* tetragonal Cs2N3I (P4/mbm): hybrid DFT (HSE06) calculated E_g^dir 5.395 eV
* La4ZnNi3O10 (P-1): DFT (PBEsol) net magnetic moment μ 0.14 μB/atom
* MgHgZn2Te4 (Amm2): DFT (PBEsol) effective mass of electrons 0.05 mₑ
* trigonal Sn2Mg2SSe3 (P3m1): SCAN0 calculated band-gap energy 2.17 eV